Calculated properties

molybdenite (MoS2) [P63/mmc, No. 194], Si interstitial defect
functional: r2SCAN+rVV10
minimum Si–S interatomic distance in charge state -2: 1.94 Å